Simulation summary

According to r2SCAN, V3Mn6ZnCd2 in Cmmm (remark: doubtful) has a mean distance from Cd to its 14 nearest neighbours of 2.952 Å.